We ran HSE06 on triclinic Cs3Nb2Cl15 (space group P-1) and found that its computed band gap E_g is 2.99 eV. When rhombohedral Ba3Pd2 (space group R-3m) is calculated with PBEsol, the logarithmic average phonon frequency ω_log is 5.9 meV and the λ_ep⟨(ħω)²⟩ is 7 meV². When inverse spinel MgIn2S4 (space group Imma) is calculated with r²SCAN, the E_f is -1.04 eV/atom. We ran rev-vdW-DF2 on monoclinic In2(NO2)Cl5 (space group C2) and found that its E_f is -0.96 eV/atom. When Na3ScF6 (space group P21/c) is calculated with r²SCAN, the magnetic moment per atom is 0.00 μB/atom. When tetragonal NaLiZnSe2 (space group I-4m2) is calculated with r²SCAN, the E_f is -1.11 eV/atom. When trigonal PtTiS4 (space group P-3m1) (temperature: 300) is calculated with Boltzmann equation in PET-MAD, on a structure that the potential relaxed and DFT didn't, the Tr(κ_L)/3 at 300 K (BTE, ML interatomic potential) is 20.38 W m⁻¹ K⁻¹, the lattice thermal conductivity (LTC) along the highest-LTC direction, MLFF-based BTE, 300 K is 30.19 W m⁻¹ K⁻¹, the lattice thermal conductivity along the least conductive direction at 300 K (BTE, machine-learned potential) is 0.74 W m⁻¹ K⁻¹, the lattice thermal conductivity anisotropy ratio κ_max/κ_min at 300 K (BTE, machine-learned potential) is 40.79, the isotopically pure mean κ_L at 300 K (MLIP, BTE) is 20.83 W m⁻¹ K⁻¹ and the mean relative phonon linewidth at 300 K (BTE, machine-learning potential) is 5.6 %. When rhombohedral Bi2MgTiO6 (space group R3) is calculated with HSE06, the magnetic moment per atom is 0.00 μB/atom. We ran PET-OMAD, anharmonic (SCPH), static frequency at 300 K (on a structure that the potential relaxed and DFT didn't) on rhombohedral LiCaI3 (space group R-3c) (temperature: 300) and found that its static SCPH frequency of the lowest zone-center optical mode at 300 K using an MLIP is -43 cm⁻¹. When monoclinic RbCu3S2 (space group C2/m) is calculated with r2SCAN+rVV10, the hole effective mass in the heaviest direction is 17.46 m_e, the splitting between the top two valence bands at the VBM is 0.34 eV, the smallest splitting between the lowest and next conduction bands near the conduction band minimum is 0.61 eV, the minimum splitting between the top two valence bands near the VBM is 0.01 eV, the averaged effective mass of the heavier carrier type (electron or hole) is 0.82 m_e and the contrast between electron and hole directions is 13.2. We ran r²SCAN on monoclinic ordered SnSe0.5S0.5 (space group P21/m) and found that its conduction-band density of states effective mass is 0.46 m_e, its minimum directional electron effective mass is 0.18 m_e, its electron effective mass in the heaviest direction is 0.57 m_e, its energy separation to the next conduction band at the CBM is 0.85 eV, its hole DOS mass is 0.53 m_e and its m_h* along the lightest direction is 0.15 m_e. When LiIn2Ga (space group P4/mmm) is calculated with r²SCAN, the cell volume per atom is 20.6 Å³/atom. We ran HSE06 on rhombohedral BiScO3 (space group R3c) and found that its computed band gap E_g is 4.29 eV. When trigonal Li6CuSi2 (space group P-3m1) is calculated with r²SCAN, the highest zone-centre vibrational wavenumber excluding the longitudinal-optical (LO) shift is 446 cm⁻¹ and the wavenumber of the softest optical phonon is -71 cm⁻¹. When hexagonal YPtIn (space group P-62m) is calculated with r²SCAN, the magnetic moment per atom is 0.00 μB/atom. When RaB2C2 (space group I4/mcm) is calculated with r2SCAN, of the electrons alone, at long wavelengths, the refractive index (RI) is 3.730 and the double refraction is 1.371. When Rb2AgBi (space group Cmcm) (element: Rb) is calculated with r2SCAN, harmonic, the lowest optical phonon frequency ω_opt(Γ) in r2SCAN (< 0 if imaginary) is 27 cm⁻¹, the highest optical phonon frequency at the Gamma point calculated with r2SCAN without LO/TO splitting is 163 cm⁻¹, the r2SCAN minimum phonon frequency ω_min over cell-doubling modes (< 0 if imaginary) is 15 cm⁻¹, the largest imaginary phonon frequency (r2SCAN, given as negative, 0 if none) is 0 cm⁻¹, the highest r2SCAN phonon frequency is 167 cm⁻¹ and the average phonon frequency ⟨ω⟩ calculated with r2SCAN is 65 cm⁻¹. We ran r2SCAN+rVV10 on orthorhombic RbHgCl2 (space group Cmmm) and found that its magnetic moment per atom is 0.00 μB/atom. We ran HSE06 on CuScTe2 (space group P21/m) and found that its computed minimum direct band gap is 0.80 eV, its theoretical density is 5.73 g/cc and its decomposition energy (negative if stable) is -24 meV/atom. We ran r2SCAN+rVV10 on tetragonal SrBe2N2 (space group I4/mcm) and found that its E_f is -1.27 eV/atom. We ran the Bethe-Salpeter equation for an X-ray absorption spectrum (on r2SCAN's bands) on Pb2(HF2)(PF6)F2 (space group P-1) and found that its P K-edge XANES first-peak cross section (BSE) is 1.653 Mb. When trigonal Li4CaSn4Te7 (space group P3m1) is calculated with r2SCAN+rVV10, the cell volume per atom is 28.5 Å³/atom. When rhombohedral K2Sn(BO3)2 (space group R-3m) is calculated with HSE06, the computed band gap E_g is 4.35 eV. We ran r²SCAN on SrGa2GeO6 (space group C2/m) and found that its cell volume per atom is 13.0 Å³/atom.